an extra Na atom in amorphous HfAl2O5, charge +1, mean over cells' lowest sites by r2SCAN meta-GGA (remark: a learned potential made the glass) -> net Bader charge of Na 0.88 e, total magnetization 0.0 μB